DFT results

tetragonal La$_{2}$FeNiSi$_{2}$ (space group P$\bar{4}$m2) was studied in DFT (r2SCAN), where its net spin moment equals 0.00 Bohr magnetons per atom. Within DFT (r2SCAN), the (001) facet of tetragonal La$_{2}$Fe$_{3}$RhGe$_{4}$ (space group P$\bar{4}$m2) is found to have a specific surface energy of 1.26 J/m^2. Within DFT (r2SCAN), YV5Co3 (space group Pmm2) is found to have a net spin moment of 0.11 Bohr magnetons per atom. Within DFT (r2SCAN), luzonite Ga$_{0.75}$Al$_{0.25}$As (space group P$\bar{4}$3m) is found to have a cell volume per atom of 22.8 Å³ per atom. Within r²SCAN+rVV10, orthorhombic Ta$_{2}$Te$_{5}$ (space group Pmm2) is found to have a cell volume per atom of 27.6 Å³ per atom. tetragonal Fe$_{6}$Al$_{9}$Ge (space group P4mm) was studied in DFT (r2SCAN), where its net spin moment equals 0.01 Bohr magnetons per atom. orthorhombic V$_{4}$MnFe$_{2}$ (space group Cmmm) was studied in DFT (r2SCAN), where its formation energy equals -0.10 eV atom⁻¹. Within DFT (r2SCAN), the (101) facet of tetragonal YAlB$_{4}$ (space group P4/mmm) is found to have a specific surface energy of 1.53 J/m^2. Within DFT (r2SCAN), monoclinic Cr$_{7}$Ge (space group P2$_{1}$/m) is found to have a maximum atomic magnetic moment μ$_{max}$ of 2.84 μ_B, a μ_0M_s of 0.00 T and an absolute DOS spin polarization at E$_{F}$ of 0.00 %. Within r²SCAN+rVV10, hexagonal Ga$_{3}$P$_{4}$ (space group P6$_{3}$/mmc) is found to have a formation energy of -0.11 eV atom⁻¹. rhombohedral ZrNb$_{2}$Fe$_{4}$Co (space group R3m) (double counting: fixed, bands: pbesol, kelvin: 600) was studied in PBEsol+DMFT at 600 K with a fixed double counting, where its share of the density of states projected onto magnetic ions at the poorer gap edge in dynamical mean-field theory (0 if there is no gap or a wide band sets it) equals 0.00 %. trigonal MgSi$_{5}$ (space group P$\bar{3}$m1) was studied in DFT (r2SCAN), where its ρ$_{calc}$ equals 2.31 g/cm³, its formation energy ΔE$_{cp}$ relative to the most competing phases equals 127 meV/atom, its cohesive energy equals 4.10 eV atom⁻¹ and its D(E$_{F}$) equals 0.10 per eV per atom. rhombohedral Sc$_{3}$ZrCo$_{3}$Pd$_{4}$Sn$_{4}$ (space group R3m) was studied in DFT (PBEsol), where its formation energy equals -0.64 eV atom⁻¹. Within DFT (r2SCAN), trigonal Zr$_{2}$AgB$_{3}$ (space group P$\bar{3}$m1) is found to have a formation energy of -0.78 eV atom⁻¹. Within r²SCAN+rVV10, orthorhombic IrAsS$_{3}$ (space group Pnma) is found to have a ρ$_{calc}$ of 6.51 g/cm³, a formation energy ΔE$_{cp}$ relative to the most competing phases of 74 meV/atom and a cohesive energy of 4.34 eV atom⁻¹. Within G0W0@HSE06 with spin-orbit coupling, rhombohedral Ge$_{4}$As$_{2}$S (space group R$\bar{3}$m) (start: HSE06) is found to have an energy margin of the topological classification (G0W0) of 0.20 eV, an E$_{inv}$ (G0W0, negative for inverted bands) of -0.97 eV and a lasting inversion energy from one-shot GW of -0.20 eV. Within B3LYP, triclinic CsRb$_{4}$GeO$_{3}$(NH)(NH$_{2}$) (space group P$\bar{1}$) is found to have a net spin moment of 0.00 Bohr magnetons per atom. cubic MnFe$_{3}$C (space group Pm$\bar{3}$m) was studied in OFR2, where its ρ$_{calc}$ equals 7.63 g/cm³ and its D(E$_{F}$) equals 0.70 per eV per atom. Within r²SCAN+D4, rhombohedral Zr$_{2}$SBr$_{2}$ (space group R$\bar{3}$m) is found to have an incompressibility of 45 GPa. Within DFT (HSE06), calcite-type VBO$_{3}$ (start: HSE06) is found to have a HSE06 starting-point band gap for G0W0 of 2.83 eV. Within r²SCAN+DMFT at 600 K with a fixed double counting, tetragonal Fe$_{3}$Co$_{5}$ (space group P4/mmm) (double counting: fixed, kelvin: 600) is found to have a share of the density of states projected onto magnetic ions at the poorer gap edge in dynamical mean-field theory (0 if there is no gap or a wide band sets it) of 0.00 %. Within DFT (r2SCAN), orthorhombic La$_{2}$TcC$_{2}$ (space group Pnma) is found to have a formation energy of -0.34 eV atom⁻¹. Within DFT (r2SCAN), In2WO5 (space group P21) is found to have a formation energy of -1.91 eV atom⁻¹. orthorhombic VPdCuP$_{2}$ (space group Pmn2$_{1}$) was studied in r²SCAN+rVV10 (remark: the magnetic order is undecided), where its maximum atomic magnetic moment μ$_{max}$ equals 0.39 μ_B, its μ_0M_s equals 0.00 T, its absolute DOS spin polarization at E$_{F}$ equals 0.00 % and its E(lowest non-FM order) − E(FM) equals -1 meV per magnetic atom.